According to r2SCAN, CW [P-6m2] (WC-type structure, under a constant hydrostatic pressure of 4 GPa, in shear on (0001) along [1-100], other stresses relaxed, stress and strain counted from the hydrostatic state) has a strain enthalpy at 1.4% shear strain of 2.1 meV per atom, a strain enthalpy at 3.5% shear strain of 12.8 meV per atom, a strain enthalpy at 7% shear strain of 50.6 meV per atom, a strain enthalpy at 10.5% shear strain of 110.9 meV per atom, a strain enthalpy at 12.2% shear strain of 148.0 meV per atom and a strain enthalpy at 14% shear strain of 188.2 meV per atom.
According to r2SCAN, AlAs [F-43m] (under a constant hydrostatic pressure of 8 GPa, in shear on (111) along [11-2], other stresses relaxed, stress and strain counted from the hydrostatic state) has a strain enthalpy at 1.4% shear strain of 0.4 meV per atom, a strain enthalpy at 3.5% shear strain of 2.7 meV per atom, a strain enthalpy at 7% shear strain of 10.2 meV per atom, a strain enthalpy at 10.5% shear strain of 21.8 meV per atom, a strain enthalpy at 14% shear strain of 36.8 meV per atom and a strain enthalpy at 17.5% shear strain of 54.4 meV per atom.
At the r2SCAN level, AlNi [Pm-3m] (under a constant hydrostatic tension of 2 GPa, in tension along [100], other stresses relaxed, stress and strain counted from the hydrostatic state) shows a H(ε = 1%) − H(ε = 0) in tension of 0.4 meV per atom, a H(ε = 2.5%) − H(ε = 0) in tension of 2.2 meV per atom, a H(ε = 5%) − H(ε = 0) in tension of 8.1 meV per atom, a H(ε = 7.5%) − H(ε = 0) in tension of 16.9 meV per atom, a H(ε = 10%) − H(ε = 0) in tension of 27.9 meV per atom and a H(ε = 12.5%) − H(ε = 0) in tension of 40.5 meV per atom.
According to r2SCAN, Al2Pt [Fm-3m] (fluorite-type structure, under a constant hydrostatic pressure of 8 GPa, in shear on (001) along [110], other stresses relaxed, stress and strain counted from the hydrostatic state) (remark: past the first instability in r2SCAN) has a strain enthalpy at 10.5% shear strain of 27.3 meV per atom, a strain enthalpy at 14% shear strain of 46.6 meV per atom, a strain enthalpy at 17.5% shear strain of 69.1 meV per atom, a strain enthalpy at 21% shear strain of 93.9 meV per atom, a strain enthalpy at 24.5% shear strain of 121.3 meV per atom and a strain enthalpy at 28% shear strain of 150.8 meV per atom.
At the r2SCAN level, RuSi [Pm-3m] (under a constant hydrostatic tension of 2 GPa, in tension along [111], other stresses relaxed, stress and strain counted from the hydrostatic state) (remark: past the first instability in r2SCAN) shows a H(ε = 7.5%) − H(ε = 0) in tension of 40.0 meV per atom, a H(ε = 10%) − H(ε = 0) in tension of 67.3 meV per atom, a H(ε = 12.5%) − H(ε = 0) in tension of 98.7 meV per atom, a H(ε = 15%) − H(ε = 0) in tension of 132.5 meV per atom, a H(ε = 17.5%) − H(ε = 0) in tension of 167.5 meV per atom and a H(ε = 20%) − H(ε = 0) in tension of 202.8 meV per atom.